DFT results

| Formula | Symmetry | System | Method | Remark | net magnetic moment μ [μB per atom] | observed |
|---|---|---|---|---|---|---|
| monoclinic Co$_{2}$AgPd | P2/m, monoclinic | +1% strain along the [001] axis, no transverse cell relaxation | PBEsol | - | 0.94 | - |
| tetragonal CeLaSb$_{2}$Te$_{2}$ | P4mm, tetragonal | -1.5% strain along the [100] axis, no transverse cell relaxation | PBEsol | - | 0.10 | - |
| cubic LaFeO$_{3}$ | Pm$\bar{3}$m, cubic | - | LDA | - | 0.51 | LaFeO3 (orthorhombic perovskite, Pnma): saturation moment per atom 0.0088 μB (single crystal, in a saturating field, weak ferromagnetic moment of canted antiferromagnet, bulk) |
| BiRuO3 | R3m | - | HSE06 | - | 0.20 | - |
| hexagonal NiPd | P$\bar{6}$m2, hexagonal | - | PBEsol | - | 0.52 | - |
| MoSnS4 | Cmmm | on the lattice of VSnS4 | r2SCAN | - | 0.28 | - |
| orthorhombic Cu$_{2}$CoSiO$_{4}$ | Pmn2$_{1}$, orthorhombic | - | r2SCAN | - | 0.38 | - |
| ilmenite CoMnO$_{3}$ | - | (0001) in-plane biaxial strain of -0.8% | LDA | not the ground state | 1.20 | unstrained CoMnO3 (ilmenite, R-3): saturation moment per atom 0.14 μB (approximate, per formula unit) |
| tetragonal rutile VO$_{2}$ | - | opposite spins on successive (110) layers | PBEsol | - | 0.00 | - |
| MoVSe4 | P-6m2 | - | LDA | - | 0.08 | - |
| tetragonal RuNbO$_{4}$ | I$\bar{4}$m2, tetragonal | - | PBE | - | 0.12 | - |
| YFe3GaBi | P-6m2 | - | r2SCAN | not the ground state | 1.13 | - |
| cubic HoAs | Fm$\bar{3}$m, cubic | - | MS2 | doubtful: the cell isn't fully relaxed | 1.90 | - |
| Fe4Co3Pt | Im-3m | - | LDA | - | 2.05 | - |
| monoclinic Bi$_{2}$RuAlO$_{6}$ | C2/m, monoclinic | at 3 GPa | r2SCAN | doubtful | 0.10 | - |
| orthorhombic Sr$_{2}$RhO$_{2}$S$_{2}$ | Imm2, orthorhombic | uniaxial [001] strain of +1.5% | PBE | - | 0.12 | - |
| FeCoB2 | Amm2 | +2% uniaxial strain along [100], other dimensions held | PBE | - | 0.19 | - |
| hexagonal VNi$_{4}$Ga | P6$_{3}$mc, hexagonal | - | PBE | - | 0.28 | - |
| rhombohedral AuFeC$_{2}$O$_{6}$ | R$\bar{3}$, rhombohedral | - | LDA | not the ground state; doubtful | 0.49 | - |
| orthorhombic Ba$_{4}$Ni$_{2}$In$_{2}$O$_{9}$ | Fmmm, orthorhombic | - | r2SCAN | - | 0.00 | - |
| VPb2 | P6222 | - | revTPSS | - | 0.47 | - |
| orthorhombic Co$_{2}$Cu$_{2}$Al | Imm2, orthorhombic | - | optB88-vdW | - | 0.49 | - |
| cubic Zr$_{2}$Co$_{21}$B$_{6}$ | Fm$\bar{3}$m, cubic | - | PBE | - | 0.69 | - |
| orthorhombic CuVTeSe | Pmm2, orthorhombic | - | PBE+U | - | 0.50 | - |
| tetragonal NbMnN | I4$_{1}$md, tetragonal | (001) in-plane biaxial strain of -1% | PBEsol | - | 0.00 | - |
| rhombohedral Co$_{3}$Ag$_{3}$Sn$_{2}$ | R3m, rhombohedral | - | RPBE | - | 0.51 | - |
| monoclinic Ag$_{2}$CoSnO$_{4}$ | C2/m, monoclinic | opposite spins on successive (010) layers | LDA | - | 0.00 | - |
| CrCuSeTe | P3m1 | - | LDA | - | 0.76 | - |
| orthorhombic VSnS$_{4}$ | Cmmm, orthorhombic | - | r2SCAN | - | 0.18 | - |
| WVS3Se | P3m1 | +3% uniaxial strain along [11-20] | HSE03 | - | 0.17 | - |
| LiMg2Co3O8 | R3m | - | PBEsol | - | 0.14 | - |
| Sn2FeNbO6 | P4/mmm | at 3 GPa | WC | - | 0.33 | - |